{"formula": "Ni2In3", "sg": "P-3m1", "xc": "r2SCAN with the coupling to phonons", "Sommerfeld coefficient γ in r2SCAN [mJ/(mol K²)]": 4.31}
{"formula": "Sr2GaSn", "sg": "Amm2", "xc": "r2SCAN with the coupling to phonons", "Sommerfeld coefficient γ in r2SCAN [mJ/(mol K²)]": 3.63}
{"formula": "Ti4GaAlN2", "sg": "P-6m2", "xc": "r2SCAN with the coupling to phonons", "Sommerfeld coefficient γ in r2SCAN [mJ/(mol K²)]": 11.08}
{"formula": "Tc2BH", "sg": "P63/mmc", "xc": "r2SCAN with the coupling to phonons", "Sommerfeld coefficient γ in r2SCAN [mJ/(mol K²)]": 3.25}
{"formula": "PtCuBe", "sg": "Cmcm", "xc": "r2SCAN with the coupling to phonons", "Sommerfeld coefficient γ in r2SCAN [mJ/(mol K²)]": 2.73}
{"formula": "LaRu2Al2B", "sg": "P4/mmm", "xc": "r2SCAN with the coupling to phonons", "Sommerfeld coefficient γ in r2SCAN [mJ/(mol K²)]": 5.61}
{"formula": "Pd2CuH2", "sg": "I4/mmm", "xc": "r2SCAN with the coupling to phonons", "Sommerfeld coefficient γ in r2SCAN [mJ/(mol K²)]": 3.27}
{"formula": "1H-CaAlSi", "sg": "P-6m2", "xc": "r2SCAN with the coupling to phonons", "Sommerfeld coefficient γ in r2SCAN [mJ/(mol K²)]": 4.19}
{"formula": "LiPdTe", "sg": "F-43m", "xc": "r2SCAN with the coupling to phonons", "Sommerfeld coefficient γ in r2SCAN [mJ/(mol K²)]": 5.56}
{"formula": "Pd2AgH2", "sg": "P-3m1", "xc": "r2SCAN with the coupling to phonons", "Sommerfeld coefficient γ in r2SCAN [mJ/(mol K²)]": 4.03}
{"formula": "InTe", "sg": "Fm-3m", "xc": "r2SCAN with the coupling to phonons", "Sommerfeld coefficient γ in r2SCAN [mJ/(mol K²)]": 3.70}
{"formula": "Mg3ZrN", "sg": "P3m1", "xc": "r2SCAN with the coupling to phonons", "Sommerfeld coefficient γ in r2SCAN [mJ/(mol K²)]": 3.38}